r²SCAN+rVV10 gives Au/Al(111) (single adatom) a nearest Al neighbor distance at the minimum-energy binding site of 2.49 Å, a height h at the preferred adsorption site, above the top atom of the clean surface of 1.81 Å, an absolute Hirshfeld spin moment of the adatom at its most stable site of 0.00 Bohr magnetons and a ΔE(hcp − fcc) of 0.040 eV.